DFT (PBE) gives the (110) chalcopyrite CuInS2 surface (3.9 Å thick layer) an IP of 5.4 eV. Experimentally, CuInS2 (I-42d) has an ionisation energy of 5.05 eV.
DFT (PBEsol) predicts that the (100) BaZnAsF surface (P4/nmm) (4.2 Å thick layer) has an IP of 4.0 eV.
HSE06 hybrid DFT predicts that the (010) surface of Hg3S2Se (Cm) (6.3 Å film) has an IP of 5.9 eV.
DFT (PBEsol) gives the (11-20) surface of YCuTe2 (P3m1) (8.6 Å film) an IP of 4.7 eV.
RPBE predicts that the (11-20) surface of ScCuTe2 (P3m1) (8.5 Å film) has an IP of 4.7 eV.
PBE+D3(BJ) gives the (010) Zn2SSe surface (Pmc21) (13.4 Å thick layer) an IP of 5.6 eV.
optB88-vdW gives the (110) beta-PtI2 surface (P21/c) (10.3 Å thick layer) an IP of 5.6 eV.
HSE06@PBE predicts that the (0001) β-Si3N4 surface (P63/m) (4.4 Å thick layer) has an IP of 6.7 eV.
DFT-LDA gives a nanosheet of alpha-SnO (thickness 1 layer) an IP of 5.5 eV. In the lab, SnO (P4/nmm) shows an ionisation energy of 4.65 eV (film, p-type, measured in air, photoelectron spectroscopy in air).
r2SCAN meta-GGA gives the (10-11) surface of ilmenite CdTiO3 (R-3) (13.0 Å film) an IP of 6.4 eV.
HSE06@PBE gives the (111) Li2O surface (Fm-3m) (5.3 Å thick layer) an IP of 5.2 eV.
r²SCAN+D3(BJ) predicts that the (10-10) wurtzite GaP surface (P63mc) (6.6 Å thick layer) has an IP of 5.6 eV. In the lab, GaP (F-43m) shows an ionisation energy of 6.05 eV.
DFT (PBEsol) predicts that the (0001) alpha-Al2O3 surface (R-3c) (6.6 Å thick layer) has an IP of 6.9 eV.
optB88-vdW gives the (11-20) surface of ferroelectric LiNbO3 (R3c) (10.3 Å film) an IP of 7.2 eV.
rev-vdW-DF2 gives a sheet of Sn2SSe (Amm2) (2 layers) (remark: doubtful) an IP of 4.3 eV.
SCAN gives the (010) surface of In2Ga2AlAs5 (Cm) (8.2 Å film) an IP of 5.2 eV.
DFT (PBE) gives a nanosheet of AlBN2 an IP of 5.3 eV.
HSE06@PBE gives a nanosheet of 1T-HfS2 (P-3m1) (3L) an IP of 6.9 eV.
PBE0@PBE gives the (010) Rb2K3Cl5 surface (C2/m) (8.0 Å thick layer) an IP of 6.9 eV.
revPBE predicts that a film, in (110) orientation, of ZnSe (≈8 Å thick, Se → O substitution at the outermost Se sites) has an IP of 5.3 eV.
r2SCAN meta-GGA gives the (110) ZrTiO4 surface (C2/m) (7.4 Å thick layer) an IP of 7.4 eV.
r2SCAN meta-GGA predicts that the (110) ZrPtGe surface (F-43m) (4.3 Å thick layer) has an IP of 4.0 eV.
PBE0@PBE predicts that the (110) c-BN surface (12.7 Å thick layer) has an IP of 8.0 eV.
HSE06@PBE predicts that the (11-20) LiYS2 surface (R-3m) (5.8 Å thick layer) has an IP of 5.1 eV.
DFT (PBE) predicts that the (0001) ilmenite NiTiO3 surface (4.5 Å thick layer) (remark: not the ground state) has an IP of 2.0 eV.
HSE06@PBE gives a nanosheet of W2MoS3Se3 (Cm) (2L) (remark: doubtful) an IP of 5.1 eV.
optB88-vdW predicts that a nanosheet of Pt2SSe3 (P2/m) (thickness 1 layer) has an IP of 5.0 eV.
MS2 predicts that the (010) ZrHfO4 surface (P21/m) (6.9 Å thick layer) has an IP of 7.0 eV.
HSE06 hybrid DFT gives the (10-10) wurtzite CuI surface (P63mc) (14.9 Å thick layer) an IP of 5.7 eV. As measured, CuI (F-43m) has an ionisation energy of 5.2 eV.
PBE+D4 predicts that the (010) Mg2ZnO3 surface (Immm) (8.6 Å thick layer) has an IP of 5.0 eV.
DFT (PBE) predicts that a (100) film of Ga2Al2P3Cl3 (about 10 Å thick (on the ordered crystal's own axes)) has an IP of 5.5 eV.
DFT (PBEsol) predicts that the (110) zinc-blende GaN surface (8.0 Å thick layer) has an IP of 5.8 eV. Measurements on GaN (P63mc) find an ionisation energy of 7.5 eV (p-type; sum of electron affinity and band gap).